Calculated properties

We ran PBEsol on the Au5Zn2Al2 (001) surface (C2/m, No. 12) (20.7 Å thick film) (remark: doubtful: the cells may differ in a second way, such as a distortion that only some of them made, so their differences needn't come from the stated change) and found that its surface formation energy is 0.83 J m-2.